| Crystal | Symmetry | Case | Method | Remark | Result |
|---|---|---|---|---|---|
| gaseous Cu(acac) | - | name: (acetylacetonato)copper | PBE0-D3(BJ)//ωB97X-D3(BJ) | not checked against measurements | adiabatic electron affinity (EA_a) 0.41 eV; vertical electron detachment energy of the anion 0.87 eV |
| the gas-phase dissociative ionization e⁻ + SnCl2(NEtMe) → SnCl(NEtMe)⁺ + Cl + 2 e⁻ | - | - | r²SCAN-D4//ωB97X-D3(BJ) | not checked against measurements | reaction threshold energy from thermochemistry at 0 K 10.07 eV |
| amorphous SiO2 with 4.1 OH per nm² | - | reaction O-H* + (O)2SiHCl* → (O)3SiH* + HCl (later ligand exchange; following O-H* + SiHCl3 → O-SiHCl2* + HCl and then O-H* + O-SiHCl2* → (O)2SiHCl* + HCl; the grafted Si is bonded to two O of the surface), 1.45 nm² cell | r²SCAN+rVV10 | this method missed its lab check on barriers; may be largely strain; one patch of a glass that a learned potential made | energy barrier 2.16 eV; barrier for the back reaction of the adsorbed products 0.41 eV |
| free-standing (010) slab of monoclinic (P21/c) ZrO2 with 6 cation layers | - | H2O adsorbed on both faces, 3 per 27 Å² on each | r²SCAN+rVV10 | not checked against measurements; some molecules are loosely bound and turn easily; sensitive to the arrangement of H; the k-mesh can miss a band edge | mean ionization potential (IP) of the top and bottom surfaces 5.85 eV; electron affinity E_vac − EC (avg. of both sides) 1.55 eV; calculated band gap (counting any surface states) 4.29 eV |
| Ga2O3 with an amorphous structure | - | O atom (bonded to 3 Ga; 3.80 Å from the defect) at interstitial H (charge -1; as a hydroxyl; nearest metals Ga at 2.4 Å, Ga at 2.5 Å, Ga at 2.5 Å, Ga at 2.6 Å and Ga at 2.9 Å) | LAK on r²SCAN geometries | such values missed their lab check; a learned potential made the glass; metals trap two of the electrons, and in HSE06 such forms are almost never as stable as charge +1 | ¹⁷O C_Q 5.02 MHz |
| InGaZnO4 with an amorphous structure | - | O atom (bonded to 2 In and 1 Ga; 3.38 Å from the defect) at an O vacancy (charge 0; the missing O was bonded to 1 In and 3 Zn; nearest metals Zn at 1.7 Å, Zn at 1.9 Å, In at 2.0 Å, Zn at 2.5 Å and Ga at 3.5 Å) | HSE06 on r²SCAN geometries | such values missed their lab check; a learned potential made the glass; it may ionize in a larger cell; the sign means little, as η is near 1 | ¹⁷O C_Q 3.76 MHz |
| cyclo[C(CH2CH3)CH2CH2CH2CHCH]* + * → cyclo[C(CH2CH3)CH2CH2CHCHCH]* + H* over Mo(110) | - | - | RPBE//rev-vdW-DF2 | not checked against measurements | reaction energy E_rxn, non-interacting separate adsorbates -0.49 eV |
| 3-atom ruthenium cluster on the (100) surface of copper | - | unreacted on the surface | RPBE | the same calculation in r2SCAN+rVV10 missed its lab check; the heaped form may be barely stable, or a saddle | energy of the heaped or upright form less the flat-lying form 1.00 eV |
| surface reaction O2(ad) → 2 O(ad) on Rh(111) with coadsorbed CH2CHCH2 (2.0 nm⁻²) | - | simulation cell of 1.01 nm² in the surface plane | harmonic transition-state theory on r²SCAN+rVV10//rev-vdW-DF2 | the same calculation in rev-vdW-DF2 missed its lab check on clean surfaces' barriers; any barrier to entering the layer is left out; the slab's lower magnetic state isn't used | log10(sr) at 300 °C, with sr the reactive sticking coefficient without blocking by the layer 0.0 |
| wurtzite beryllia | - | B_O | HSE06 | - | ZPL energy for hole capture by the -1 charge state 5.38 eV; Franck–Condon relaxation energy on hole trapping by the -1 charge state 1.73 eV; avg. phonon energy (h⁺ capture at q = -1) 87 meV; lower bound on the HR factor for hole capture at charge -1 20.0; classical NMP hole-capture barrier (initial charge state -1) 1.92 eV; PL peak position for radiative hole capture by the -1 charge state 3.65 eV |
| Al(CH3)3* + RuCl4* → Al(CH3)3Cl* + RuCl3* on RuAl(100) (Al termination) | - | - | harmonic transition-state theory on optB88-vdW//rev-vdW-DF2 | the same calculation in rev-vdW-DF2 missed its lab check on barriers; an adsorbate has partly split; a bond is so stretched that an adsorbate may be little more than its pieces; close to its periodic image, so may depend on the cell's size; further bonds break past the saddle | log10(k_rev/s⁻¹) at 300 °C, per site at unit coverages 4.6 |
| the gas-phase dissociation C2F2⁻ → C2F⁻ + F | - | parent molecule: difluoroacetylene | ωB97M-V//ωB97X-D3(BJ) | not checked against measurements | dissociation energy (T = 0 K) 2.77 eV |
| wurtzite Al0.67Sc0.33N(0001) capacitor with short-circuited Al(111) electrodes | - | 8 cation planes thick, ordered alloy with zigzag chains of the rarer cation, fcc Al strained to fit the film, abrupt single-domain model, with 1/3 N removed and 1/3 O added for each outermost cation at its top interface, at the bottom electrode | r²SCAN+rVV10 | this method missed its lab check; an electrode reconstructed; includes any change in the interface's bonding | ferroelectric modulation of the electron barrier height (polarisation away from minus towards the electrode) -0.20 eV; Φn(P away from electrode) − Φn(P toward electrode), scaled to a thick film -0.20 eV; effective electrode screening length (λ_eff) -0.008 Å |
| clean TiN(100) | - | C atom (in C4H12NSi; bonded to 3 H and Si; one of 2 alike) of the adsorbed product of the step SiMe2(NMe2)2 → SiMe2(NMe2)* + NMe2*, surface concentration Γ = 0.86 nm⁻² | r²SCAN+rVV10 | the product may have lower forms | shortest C–H bond length 1.09 Å; distance from C to its farthest bonded H neighbor 1.10 Å; d(C–Si) 1.90 Å; height above the topmost non-hydrogen atom of the adsorbate-free surface 4.0 Å |
| polar orthorhombic (Pca21) Hf0.5Zr0.5O2 with Ge on 6.25% of the cation sites | - | (001) film at -2% biaxial strain, one quasi-random Hf15Zr15Ge2O64 cell, single domain, axis 1 the long one and 3 along the polarization as counted from fluorite | LDA | not checked against measurements | C11 439 GPa; C22 404 GPa; C33 424 GPa; C23 155 GPa; C13 142 GPa; C12 197 GPa |
| defect-free O site near the all-amorphous interface of Al2O3 on In3GaZn2O8 | - | 3.9 Å into the amorphous In3GaZn2O8 from interface 1, total charge +1, reaction: O-H → H on another O, sought towards the channel's middle | HISS | one path at one site in one model; may include a change elsewhere in the stack; more than one step, with one saddle converged; not checked against measurements | forward reaction barrier 0.57 eV |
| gaseous Mo(O2CH) | - | name: (formato)molybdenum | ωB97M-V without VV10//ωB97X-D3(BJ) | not checked against measurements | mean electronic polarisability at zero frequency 11.1 Å³ |
| (101)-oriented hafnium monosilicide surface | Pnma | outer planes as cut: Si/Si/HfSi/Hf at depths of 0.0/0.8/1.2/2.3 Å, axes: 6.9 × 3.8 × 5.2 Å | rev-vdW-DF2 | not checked against measurements | work function φ 5.10 eV |
| beta-silicon nitride | P63/m | nearest-neighbor C_N–C_Si pair, charge 0, spin 1/2, on the N site with 3 Si at a mean 1.73 Å, about Cs symmetry, nucleus: C with 3 N at 1.53 to 1.54 Å and 1 C at 1.55 Å, part of the defect, 1.55 Å from the atom with the most spin | r²SCAN on HSE06 geometries | - | net spin within the atom's Voronoi cell -0.009 electrons |
| 5-atom tantalum cluster on the (0001) surface of ruthenium | - | unreacted on the surface | PBEsol | the same calculation in r2SCAN+rVV10 missed its lab check | energy of the heaped or upright form less the flat-lying form 1.38 eV |
| fluorinated monoclinic HfO2(001), with 7.6 bridging F per nm² | - | etch step *HfF2 + HF(g) → *HfF2-F + H (on 1 O) (HF splitting its H-F bond), 1.06 nm² cell | r²SCAN+rVV10 | not checked against measurements; no saddle was found; the surface is metastable, as it has a lower form | barrier height measured from the initial state of the reaction path 0.00 eV |
| aluminum nitride | P63mc | (10-10) cleavage with Be replacing Al atoms at the fracture plane, wurtzite-type, 1 Be per 4 planar primitive cells (1.62 at./nm²), electrically neutral cell, fracture through the 1.79 Å gap between atomic planes, Al and N in the outermost layer of each face | r2SCAN | - | unrelaxed cleavage energy at full separation 5.768 J/m2 |
| gaseous Ca(allyl)2 | - | name: bis(allyl)calcium | binary-encounter-Bethe (BEB) theory on Hartree-Fock orbitals with an ωB97M-V threshold | not checked against measurements | peak value of the total electron ionisation cross-section Q_ion 18.9 Å²; peak position of the electron-impact ionization cross section 66 eV |
| vanadium-doped 2H-MoS2 (P63/mmc) at a doping level of 3.7×10²⁰ atoms/cm³ (2% Mo-site substitution) | - | layered bulk crystal, periodic neutral dopants, pristine r2SCAN+rVV10 cell, no SOC | TASK on r²SCAN+rVV10 geometries | not checked against measurements | rigid-band Fermi energy measured downward from the valence band edge of the dopant-free host at matched hole density 0.252 eV; N(EF) of the undoped host with rigid bands at the same hole concentration 2.2e+21 per eV per cm³ |